{"compound": "IGZO", "space_group": "No. 10", "system": "Mg_{Zn}-Zn_{Ga}, S = 1/2 center in charge state 0, symmetry close to C1, host with ordered rows of Ga and Zn", "method": "PBEsol on HSE06 geometries", "combined contribution of all gallium atoms to the net spin magnetisation [electrons]": -0.01, "combined contribution of all indium atoms to the net spin magnetisation [electrons]": 0.00, "combined contribution of all magnesium atoms to the net spin magnetisation [electrons]": 0.00, "combined contribution of all oxygen atoms to the net spin magnetisation [electrons]": 0.91, "combined contribution of all zinc atoms to the net spin magnetisation [electrons]": 0.10}
{"compound": "gallium nitride", "system": "point defect H_{i}, defect charge 0, electron spin 1/2, point symmetry close to C_3v", "method": "r²SCAN on HSE06 geometries", "remark": "this charge is never the stable one", "combined contribution of all gallium atoms to the net spin magnetisation [electrons]": 0.05, "combined contribution of all hydrogen atoms to the net spin magnetisation [electrons]": 0.55, "combined contribution of all nitrogen atoms to the net spin magnetisation [electrons]": 0.39}